Within r2SCAN molecular dynamics, one impact of a neutral 6.8 eV Xe atom on clean Pt(111) surface (impact at 45° to the surface normal on a slab at 0 K, incoming line at perpendicular distances of 0.89 and 1.11 Å from two uppermost Pt atoms, depth positive below the highest host atom and negative above) (remark: one trajectory, not a mean) is found to have a distance from the projectile to its nearest atom (at 1.3 fs) of 4.43 Å, a distance from the projectile to its nearest atom (at 24 fs) of 3.91 Å, a distance from the projectile to its nearest atom (at 44.4 fs) of 3.50 Å, a distance from the projectile to its nearest atom (at 64.8 fs) of 3.18 Å, a distance from the projectile to its nearest atom (at 85.6 fs) of 2.76 Å and a distance from the projectile to its nearest atom (at 107.9 fs) of 2.22 Å.
One impact of a neutral 14 eV Ar atom on (0001) face of graphite (impact at 60° to the surface normal on a slab at 0 K, incoming line at perpendicular distances of 1.79 and 1.37 Å from two uppermost C atoms, depth positive below the highest host atom and negative above) was studied in r2SCAN molecular dynamics (remark: one trajectory, not a mean), where its distance from the projectile to its nearest atom (at 51.3 fs) equals 2.35 Å, its distance from the projectile to its nearest atom (at 70.5 fs) equals 2.56 Å, its distance from the projectile to its nearest atom (at 89.7 fs) equals 2.98 Å, its distance from the projectile to its nearest atom (at 118.4 fs) equals 3.51 Å and its distance from the projectile to its nearest atom (at 137.6 fs) equals 3.82 Å.
One impact of a neutral 15 eV Ar atom on F-passivated 2×1 Si(100) surface with each dimer atom capped by a single F (incident along the normal, on a line that passes 1.31 Å from Si 2.5 Å below the top and 0.63 Å from Si 3.9 Å below the top, slab at 0 K, depths below the host's highest atom, negative above it) was studied in r2SCAN molecular dynamics (remark: one trajectory, not a mean), where its distance from the projectile to its nearest atom (at 1.3 fs) equals 3.25 Å, its distance from the projectile to its nearest atom (at 8.9 fs) equals 2.78 Å, its distance from the projectile to its nearest atom (at 16.6 fs) equals 2.41 Å, its distance from the projectile to its nearest atom (at 24.4 fs) equals 2.23 Å, its distance from the projectile to its nearest atom (at 32.5 fs) equals 2.31 Å and its distance from the projectile to its nearest atom (at 40.5 fs) equals 2.57 Å.
One impact of a neutral 8 eV He atom on clean W(100) surface (incident along the normal, on a line that passes 0.35 Å from W 1.5 Å below the top and 1.87 Å from W 3.1 Å below the top, slab at 0 K, depths below the host's highest atom, negative above it) was studied in r2SCAN molecular dynamics (remark: one trajectory, not a mean), where its distance from the projectile to its nearest atom (at 0.7 fs) equals 3.50 Å, its distance from the projectile to its nearest atom (at 4 fs) equals 3.01 Å, its distance from the projectile to its nearest atom (at 7.5 fs) equals 2.59 Å, its distance from the projectile to its nearest atom (at 11.1 fs) equals 2.27 Å, its distance from the projectile to its nearest atom (at 15.2 fs) equals 1.74 Å and its distance from the projectile to its nearest atom (at 20 fs) equals 1.35 Å.
Within r2SCAN molecular dynamics, one impact of a neutral 25 eV Cl atom on monoclinic-phase HfO2(-111) without adsorbates (target at 0 K, bombarded at normal incidence, line of incidence 0.80 Å from O (1.2 Å below the surface) and 1.59 Å from Hf (1.2 Å below), depth zero at the highest host atom, negative on the vacuum side) (remark: one trajectory, not a mean) is found to have a distance from the projectile to its nearest atom (at 31.2 fs) of 1.50 Å, a distance from the projectile to its nearest atom (at 40.4 fs) of 1.97 Å, a distance from the projectile to its nearest atom (at 90.2 fs) of 2.33 Å, a distance from the projectile to its nearest atom (at 116.6 fs) of 2.47 Å, a distance from the projectile to its nearest atom (at 140.2 fs) of 2.64 Å and a distance from the projectile to its nearest atom (at 203.8 fs) of 2.59 Å.